Calculated properties

When Al for Si in plane 1 (site 1, with 1 Zr and 4 Si as neighbours) at a contact of amorphous Zr0.50Si0.50 on Si, sample 1 is calculated with PET-MAD (a learned potential, unrelaxed), the segregation energy from the bulk is -0.549 eV. We ran PET-MAD (a learned potential) on Si hopping along Ge(for Si⁰)-Si²⁺-O at a rough Si(001)/SiO2 interface (entry 27: Si-Si 2.45 Å, Si-O-Si 142°) at +1.0% strain and found that its formation energy relative to the atom in crystalline Si is 2.91 eV and its energy change in the hop is -0.583 eV. When Si hopping along Si²⁺-O-Si⁴⁺ at a Si(110)/SiO2 interface, model A (across 27: Si-O-Si 149°) at -0.1% strain is calculated with PET-MAD (a learned potential), the formation energy relative to the atom in crystalline Si is 2.98 eV and the energy change in the hop is 0.268 eV. We ran r2SCAN (VASP, unrelaxed) on substitutional Al on Si site 1 of plane 2, with 4 Si nearest neighbors, in sample 6 of an amorphous Ti0.50Si0.50 contact to Si and found that its segregation energy from the bulk is -0.953 eV and its shift of the electron barrier is 0.279 eV. When the (11-21) ruthenium grain boundary containing an interstitial carbon impurity in cavity 1 is calculated with r2SCAN (our DFT code, on a learned potential's structure), the specific resistance is 0.6416 fΩ m². We ran r2SCAN (VASP, relaxed) on C in a void of the film (site 1, with 1 Ti as neighbours) at a contact of amorphous Ti0.50(Si,Ge)0.50 on Si0.5Ge0.5, wide sample 9 and found that its segregation energy from the bulk is 0.653 eV, its shift of the electron barrier is -0.0882 eV and its volume added by the dopant is -0.849 Å³. We ran OrbMol (a learned potential, on PBE0 structures) on the insertion of SiHCl into the Cl2HSi–NH2 bond and found that its binding energy of the complex is 72.35 kJ/mol, its insertion barrier is -24.12 kJ/mol and its reaction energy is -167.63 kJ/mol. When oxygen on W(110), after 2 L of O2 at 450 K is calculated with kinetic Monte Carlo on BEEF-vdW (VASP, hop ceiling: 10), the oxygen coverage is 0.31 ML.